Simulation summary

compound & symmetry & case & method & remark & result \\
\hline
PdIn & Pm-3m & +2.4% biaxial strain in the (110) plane & DFT (LDA) & - & DOS near E$_F$ (about ±0.2 eV) 0.357 states/eV per atom; ⟨v$_F$⟩ 9.896 10⁵ m/s; ΔE vs. the undeformed cell 11.04 meV atom⁻¹; half-trace of the in-plane stress tensor (compression negative) 4.057 GPa \\
In$_4$BP$_2$Sb$_3$ & No. 5 & - & DFT (PBEsol) & - & DOS near E$_F$ (about ±0.2 eV) 0.436 states/eV per atom \\
Mn$_3$CuAl$_4$ & No. 47 & +1.2% biaxial strain in the (001) plane & BLYP & - & DOS near E$_F$ (about ±0.2 eV) 0.849 states/eV per atom; spin polarization ratio near the Fermi energy -45.72 %; maximum site-projected spin moment 1.865 μ_B \\
Zr$_3$TaSi$_2$ & No. 164 & - & TPSS & - & DOS near E$_F$ (about ±0.2 eV) 0.621 states/eV per atom \\
Hf$_3$SiO & No. 63 & - & rVV10 & - & DOS near E$_F$ (about ±0.2 eV) 0.290 states/eV per atom \\
MoNi$_3$Ge$_2$Si$_2$ & No. 38 & - & DFT (r2SCAN) & - & DOS near E$_F$ (about ±0.2 eV) 0.538 states/eV per atom \\
Co$_2$PtPdNi$_4$ & No. 25 & - & WC & - & DOS near E$_F$ (about ±0.2 eV) 1.476 states/eV per atom; spin polarization ratio near the Fermi energy -76.01 %; maximum site-projected spin moment 1.854 μ_B \\
Mg2Pt2ZnIn & P-4m2 & at 8 GPa & DFT (r2SCAN) & - & DOS near E$_F$ (about ±0.2 eV) 0.384 states/eV per atom \\
Ir$_7$Ga$_3$ & No. 12 & on the lattice of Co7Ga3 & DFT (PBEsol) & doubtful: a control may not isolate what it is meant to, or may not be quite as described & DOS near E$_F$ (about ±0.2 eV) 0.517 states/eV per atom \\
YPt$_2$Sn & No. 194 & - & DFT (LDA) & - & DOS near E$_F$ (about ±0.2 eV) 0.448 states/eV per atom \\
B19 VPt & - & at 10 GPa & WC & - & DOS near E$_F$ (about ±0.2 eV) 0.938 states/eV per atom; ⟨v$_F$⟩ 3.273 10⁵ m/s \\
Sr$_6$Pt$_2$Au & No. 162 & -2.4% biaxial strain in the (0001) plane & DFT (PBEsol) & doubtful: the k-mesh, or the interpolation on it, may be too coarse & DOS near E$_F$ (about ±0.2 eV) 0.486 states/eV per atom \\
PdO$_2$F$_5$ & No. 1 & -2.4% uniaxial strain along [001] & rev-vdW-DF2 & - & DOS near E$_F$ (about ±0.2 eV) 0.680 states/eV per atom; ΔE vs. the undeformed cell 0.509 meV atom⁻¹; stress along the uniaxial loading direction (positive for tension) -0.638 GPa \\
CaLaPt$_2$Si$_4$ & No. 38 & - & optB88-vdW & - & DOS near E$_F$ (about ±0.2 eV) 0.416 states/eV per atom \\
rutile VO2 & P42/mnm & -2.25% uniaxial strain along [110], other dimensions held & DFT (r2SCAN) & - & DOS near E$_F$ (about ±0.2 eV) 0.448 states/eV per atom; spin polarization ratio near the Fermi energy 100 %; maximum site-projected spin moment 0.966 μ_B; ΔE vs. the undeformed cell 8.647 meV atom⁻¹; stress along the uniaxial loading direction (positive for tension) -13.16 GPa \\
Hf$_4$BP$_3$ & No. 221 & - & DFT (r2SCAN) & - & DOS near E$_F$ (about ±0.2 eV) 0.321 states/eV per atom \\